Computed values

- bimolecular gas-phase exchange ReCl$_5$ + BH$_3$ → ReHCl$_4$ + BH$_2$Cl: transition-state theory with Eckart tunneling on PBE0-D3(BJ)//ωB97X-D3(BJ) (ωB97X-V for some structures) (remark: not checked against measurements; overstated, as the saddle lies below the reactants; strong spin-orbit coupling is left out) log₁₀[k$_∞$(100 °C)/(cm³ molec⁻¹ s⁻¹)] -10.9, log₁₀[k$_∞$(200 °C)/(cm³ molec⁻¹ s⁻¹)] -11.1, log₁₀[k$_∞$(300 °C)/(cm³ molec⁻¹ s⁻¹)] -11.2, log₁₀[k$_∞$(400 °C)/(cm³ molec⁻¹ s⁻¹)] -11.3
- the gas-phase abstraction Mo(PhMe)2 + CH3 → Mo(cyclo[C(CH2)CHCHCHCHCH])(PhMe) + CH4: transition-state theory with Eckart tunneling on PW6B95-D3(BJ)//ωB97X-D3(BJ) (remark: not checked against measurements) log₁₀[k$_∞$(100 °C)/(cm³ molec⁻¹ s⁻¹)] -17.9, log₁₀[k$_∞$(200 °C)/(cm³ molec⁻¹ s⁻¹)] -17.0, log₁₀[k$_∞$(300 °C)/(cm³ molec⁻¹ s⁻¹)] -16.4, log₁₀[k$_∞$(400 °C)/(cm³ molec⁻¹ s⁻¹)] -15.9
- bimolecular gas-phase abstraction step Br + SiH$_2$I$_2$ → SiHI$_2$ + HBr: transition-state theory with Eckart tunneling on PW6B95-D3(BJ)//ωB97X-D3(BJ) (remark: overstated, as the saddle lies below the reactants) log₁₀[k$_∞$(100 °C)/(cm³ molec⁻¹ s⁻¹)] -9.6, log₁₀[k$_∞$(200 °C)/(cm³ molec⁻¹ s⁻¹)] -9.6, log₁₀[k$_∞$(300 °C)/(cm³ molec⁻¹ s⁻¹)] -9.7, log₁₀[k$_∞$(400 °C)/(cm³ molec⁻¹ s⁻¹)] -9.8
- the gas-phase ligand exchange MoHCp(CO)3 + AlCl3 → MoCpCl(CO)3 + AlHCl2: transition-state theory with Eckart tunneling on ωB97M-V//ωB97X-D3(BJ) (remark: not checked against measurements) log₁₀[k$_∞$(100 °C)/(cm³ molec⁻¹ s⁻¹)] -24.5, log₁₀[k$_∞$(200 °C)/(cm³ molec⁻¹ s⁻¹)] -22.4, log₁₀[k$_∞$(300 °C)/(cm³ molec⁻¹ s⁻¹)] -21.1, log₁₀[k$_∞$(400 °C)/(cm³ molec⁻¹ s⁻¹)] -20.1
- gas-phase protolytic ligand exchange between ReF₆ and (CH₃)₂NNH₂ forming Re(CH₃N(CH₃)NH)F₅ and HF: transition-state theory with Eckart tunneling on PBE0-D3(BJ)//ωB97X-D3(BJ) (remark: the same calculation in ωB97M-V missed its lab check on rates; overstated, as the saddle lies below the reactants; strong spin-orbit coupling is left out) log₁₀[k$_∞$(100 °C)/(cm³ molec⁻¹ s⁻¹)] -13.7, log₁₀[k$_∞$(200 °C)/(cm³ molec⁻¹ s⁻¹)] -14.2, log₁₀[k$_∞$(300 °C)/(cm³ molec⁻¹ s⁻¹)] -14.5, log₁₀[k$_∞$(400 °C)/(cm³ molec⁻¹ s⁻¹)] -14.7
- homogeneous gas-phase protolytic reaction between ZrF$_3$I and HI producing ZrF$_2$I$_2$ and HF: transition-state theory with Eckart tunneling on PW6B95-D3(BJ)//ωB97X-D3(BJ) (remark: the same calculation in ωB97M-V missed its lab check on rates) log₁₀[k$_∞$(100 °C)/(cm³ molec⁻¹ s⁻¹)] -18.3, log₁₀[k$_∞$(200 °C)/(cm³ molec⁻¹ s⁻¹)] -17.2, log₁₀[k$_∞$(300 °C)/(cm³ molec⁻¹ s⁻¹)] -16.5, log₁₀[k$_∞$(400 °C)/(cm³ molec⁻¹ s⁻¹)] -15.9
- gas-phase abstraction Ni(Me-amd)2 + H → Ni(CH3NC(CH3)NCH2)(Me-amd) + H2, Me-amd: N,N'-dimethylacetamidinate: transition-state theory with Eckart tunneling on PW6B95-D3(BJ)//ωB97X-D3(BJ) (remark: not checked against measurements; spin-contaminated) log₁₀[k$_∞$(100 °C)/(cm³ molec⁻¹ s⁻¹)] -9.7, log₁₀[k$_∞$(200 °C)/(cm³ molec⁻¹ s⁻¹)] -9.9, log₁₀[k$_∞$(300 °C)/(cm³ molec⁻¹ s⁻¹)] -10.1, log₁₀[k$_∞$(400 °C)/(cm³ molec⁻¹ s⁻¹)] -10.1
- gas-phase abstraction from YCl$_3$ by SiCl$_3$ to form YCl$_2$ and SiCl$_4$: transition-state theory with Eckart tunneling on ωB97M-V//ωB97X-D3(BJ) (remark: not checked against measurements; in ωB97M-V at 300 °C it's limited by the products' separation, so only an upper bound; overstated, as the saddle lies below the reactants) log₁₀[k$_∞$(100 °C)/(cm³ molec⁻¹ s⁻¹)] -17.9, log₁₀[k$_∞$(200 °C)/(cm³ molec⁻¹ s⁻¹)] -16.3, log₁₀[k$_∞$(300 °C)/(cm³ molec⁻¹ s⁻¹)] -15.2, log₁₀[k$_∞$(400 °C)/(cm³ molec⁻¹ s⁻¹)] -14.4